Calculated properties

PtSe2/ZrNI van der Waals heterostructure | r2SCAN+rVV10 | binding energy E_b 14.51 meV Å⁻² | d_interlayer 3.638 Å | potential step due to the interface dipole 0.148 eV
P63mc ZnS(10-10) [4H polytype] on Fm-3m NaBr(110) | r2SCAN+rVV10 | work of separation 0.36 J/m² | shortest film–substrate distance 2.55 Å | interface dipole potential step ΔV 1.07 eV
monoclinic TiS3(001) grown on tetragonal Ag4SiO4(111) | r2SCAN+rVV10 | work of separation 0.40 J/m² | shortest film–substrate distance 2.52 Å | interface dipole potential step ΔV -0.60 eV
tetragonal PtS(110) covered by monoclinic In2Ge2O7(111) | r2SCAN+rVV10 with HSE06 band edges | valence band discontinuity ΔE_v (positive if higher in In2Ge2O7) -2.65 eV | conduction band discontinuity ΔE_c (positive if higher in In2Ge2O7) -0.33 eV
monoclinic La2Si2O7(001) grown on loellingite FeAs2(010) | r2SCAN+rVV10 | work of separation 0.53 J/m² | shortest film–substrate distance 1.88 Å | interface dipole potential step ΔV -1.58 eV
tetragonal HfO2(001) covered by rock-salt LuN(100) | r2SCAN+rVV10 with HSE06 band edges | valence band discontinuity ΔE_v (positive if higher in LuN) 3.20 eV | conduction band discontinuity ΔE_c (positive if higher in LuN) -2.04 eV
tetragonal AlInAs2(112) [zincblende (110)] covered by tetragonal InGaP2(112) [zincblende (110)], lattice match 2 | r2SCAN+rVV10 with dielectric-dependent hybrid r2SCAN band edges (remark: not checked against measurements) | valence band discontinuity ΔE_v (positive if higher in InGaP2) -0.18 eV | conduction band discontinuity ΔE_c (positive if higher in InGaP2) 0.13 eV
rhombohedral NaLuS2(10-11) covered by cubic Y2O3(110) | r2SCAN+rVV10 with HSE06 band edges | valence band discontinuity ΔE_v (positive if higher in Y2O3) -1.84 eV | conduction band discontinuity ΔE_c (positive if higher in Y2O3) 0.59 eV
orthorhombic GeS(100) covered by hexagonal MoS2(0001) | r2SCAN+rVV10 with HSE06 band edges | valence band discontinuity ΔE_v (positive if higher in MoS2) -0.54 eV | conduction band discontinuity ΔE_c (positive if higher in MoS2) -0.78 eV
Rh(111)/PtSi(011) (MnP type) interface | r2SCAN+rVV10 | vertical distance across the interface 1.69 Å
WSi2 on Si(001), with segregated Ge | r2SCAN with HSE06 band edges (remark: this method failed its lab check) | n-type Schottky barrier height 0.60 eV | p-type Schottky barrier height 0.52 eV
tetragonal CuGaSe2(110) covered by tetragonal MgSiAs2(110) | r2SCAN+rVV10 (remark: this method missed its lab check) | valence band discontinuity ΔE_v (positive if higher in MgSiAs2) -0.52 eV | conduction band discontinuity ΔE_c (positive if higher in MgSiAs2) 0.36 eV
Cmcm Gd3NbO7(100) on Fd-3m La2Hf2O7(110) | r2SCAN+rVV10 with HSE06 band edges (remark: 4f levels left out) | valence band discontinuity ΔE_v (positive if higher in Gd3NbO7) 0.23 eV | conduction band discontinuity ΔE_c (positive if higher in Gd3NbO7) -1.42 eV
hexagonal Mg(10-10) grown on wurtz-stannite Cu2HgSiSe4(110) | r2SCAN+rVV10 (remark: this method failed a lab check: work of separation) | work of separation 0.94 J/m²
trigonal SnSe2(0001) grown on cubic PbTe(100) | r2SCAN+rVV10 | work of separation 0.35 J/m² | shortest film–substrate distance 3.48 Å | interface dipole potential step ΔV 0.58 eV
Cu(001)/TaN(001) (rock salt structure) interface | r2SCAN+rVV10 | equilibrium wetting angle θ_eq 77 deg | vertical distance across the interface 2.27 Å
W(110)/ReB2(10−10) (rhenium diboride type) interface | r2SCAN+rVV10 (remark: this method failed its lab check) | work of separation 5.88 J/m² | work of adhesion W_ad (at most 2γ_metal) 5.88 J/m² | equilibrium wetting angle θ_eq 60 deg
trigonal ZrSe2(0001) grown on γ-Sr2GeSe4(010) | r2SCAN+rVV10 | work of separation 0.30 J/m² | shortest film–substrate distance 3.18 Å | interface dipole potential step ΔV 0.69 eV
I41/amd WB(112) on P4mm PbTiO3(100) | r2SCAN+rVV10 with HSE06 band edges (remark: this method failed a lab check: a barrier's change between two metals on one substrate) | n-type Schottky barrier height 0.59 eV | p-type Schottky barrier height 2.27 eV
Bi_Si substitutional impurity at the CoSi2(111)∥Si(111) interface, type-B orientation, impurity sheet density 1.95×10¹⁴ cm⁻² | r2SCAN (remark: the contact is strongly strained; an idealized interface; this method failed its lab check) | ΔE vs. main interface site (Si site, Si interior) 0.94 eV | relative energy ΔE (Si site, Si atomic layer 6, main interface site = 0) 0.86 eV | E(Si site, 3rd atomic layer of Si) − E(main interface site) 0.71 eV | E_rel (substitutional, Si atomic layer 2, main interface site = 0) 0.00 eV | energy of the substitutional solute in the first atomic layer on the Si side, relative to the primary interface site 0.32 eV | site energy when replacing silicon in the interior of CoSi2, with the main interface site taken as zero 2.13 eV
I4/mmm TiAl3(001) on Fd-3m PrPt2(100) | r2SCAN+rVV10 | work of separation 3.76 J/m² | shortest film–substrate distance 2.59 Å | V_CPD 0.08 eV
cubic ZnSe(110) covered by monoclinic YTaO4(001) | r2SCAN+rVV10 with HSE06 band edges | valence band discontinuity ΔE_v (positive if higher in YTaO4) -2.75 eV | conduction band discontinuity ΔE_c (positive if higher in YTaO4) 0.54 eV
In(101)/Nb2O5(110) (B-type pentoxide type) interface | r2SCAN+rVV10 (remark: this method failed a lab check: a work of adhesion's change between two substrates) | work of separation 0.65 J/m² | work of adhesion W_ad (at most 2γ_metal) 0.65 J/m² | equilibrium wetting angle θ_eq 75 deg
cubic BaS(100) contacted by hcp Tl(0001) | r2SCAN+rVV10 with HSE06 band edges (remark: this method failed a lab check: a barrier's change between two metals on one substrate) | n-type Schottky barrier height 0.76 eV | p-type Schottky barrier height 2.31 eV